Computed values

| compound | system | theory | remark | lower end of the Cu–Cu bond-length range [Å] | upper end of the Cu–Cu bond-length range [Å] | surface–adsorbate Cu–Cl bond length [Å] |
|---|---|---|---|---|---|---|
| bare Cu(111) | surface Cu atom (bonded to 9 Cu, and to Cl of the adsorbate; 0.1 Å above the adsorbate-free surface's top heavy atom; one of 4 alike) beside reacted Si2Cl6 (split into Cl5Si2 (on Cu) and Cl (on Cu)), coverage 1.14 per nm² | r2SCAN+rVV10 | other products may be lower | 2.51 | 2.54 | 2.66 |